Formula & System & Method & Remark & Minimum energy thermochemically required for the reaction at 0 K [eV] \\
\hline
gas-phase dissociative electron attachment e⁻ + TaCl4(OtBu) → TaCl3(OtBu) + Cl⁻ & - & PBE0-D3(BJ)//ωB97X-D3(BJ) & not checked against measurements & 0.41 \\
H-loss channel forming MoHF$_4$⁻ in DEA to gaseous MoH$_2$F$_4$ & - & ωB97M-V//ωB97X-D3(BJ) & not checked against measurements & -1.72 \\
gas-phase dissociative ionization e⁻ + OSiMe3 → SiMe3 + O⁺ + 2 e⁻ & parent molecule: trimethylsiloxyl radical & ωB97M-V//ωB97X-D3(BJ) & not checked against measurements; unsure, as CCSD(T) disagrees & 18.85 \\
Ag⁻ production from gas-phase AgBr by electron attachment with Br atom loss & - & r2SCAN-D4//ωB97X-D3(BJ) & not checked against measurements; includes a large, rough spin-orbit shift & 1.62 \\
the gas-phase dissociative ionization e⁻ + PHF → PH⁺ + F + 2 e⁻ & - & PBE0-D3(BJ)//ωB97X-D3(BJ) & not checked against measurements & 14.86 \\
Ni(OAc)⁺ + OAc⁻ channel in the electron-impact ion-pair dissociation of gas-phase Ni(OAc)$_2$ & - & ωB97M-V//ωB97X-D3(BJ) & not checked against measurements; a ground state's spin is unsure & 8.93 \\
gas-phase dissociative ionization e⁻ + HfCl3(SMe) → HfCl3⁺ + SMe + 2 e⁻ & - & B2GP-PLYP-D3(BJ)//ωB97X-D3(BJ) & not checked against measurements & 11.71 \\
the gas-phase dissociative ionization e⁻ + ZrOI2 → ZrI2 + O⁺ + 2 e⁻ & - & r2SCAN-D4//ωB97X-D3(BJ) & not checked against measurements & 21.30 \\
gas-phase dissociative ionization e⁻ + AsMe → As⁺ + CH3 + 2 e⁻ & - & CCSD(T)//ωB97X-D3(BJ) & not checked against measurements; an atom's spin-orbit lowering may be too small & 12.05 \\
gas-phase electron-impact dissociative ionization GaCl$_2$(OH$_2$) + e⁻ → H$_2$O⁺ + GaCl$_2$ + 2e⁻ & - & r2SCAN-D4//ωB97X-D3(BJ) & not checked against measurements & 12.99 \\
gas-phase electron-impact dissociative ionization GeH$_2$F + e⁻ → H⁺ + GeHF + 2e⁻ & - & PBE0-D3(BJ)//ωB97X-D3(BJ) & not checked against measurements & 15.50 \\
the gas-phase dissociative ionization e⁻ + ZrO → Zr + O⁺ + 2 e⁻ & - & r2SCAN-D4//ωB97X-D3(BJ) & not checked against measurements; a ground state's spin is unsure; an atom's spin-orbit lowering may be too small & 21.64 \\
the gas-phase dissociative electron attachment e⁻ + SiMe3(dmp) → SiMe3 + dmp⁻ & dmp: 3-dimethylaminopropyl & ωB97M-V//ωB97X-D3(BJ) & not checked against measurements & 3.86 \\
F⁻ formation from gaseous NbF$_4$(NCO) by electron-induced ion-pair dissociation, leaving NbF$_3$(NCO)⁺ & - & ωB97M-V//ωB97X-D3(BJ) & not checked against measurements & 9.57 \\
dissociative electron capture by Ru(CO)$_2$(PF$_3$) in the gas phase giving Ru(CO)$_2$ + PF$_3$⁻ & - & ωB97M-V//ωB97X-D3(BJ) & not checked against measurements & 1.90 \\
the gas-phase dissociative ionization e⁻ + SiH(NHtBu)2 → Si(NHtBu)2⁺ + H + 2 e⁻ & - & B2GP-PLYP-D3(BJ)//ωB97X-D3(BJ) & not checked against measurements & 8.97 \\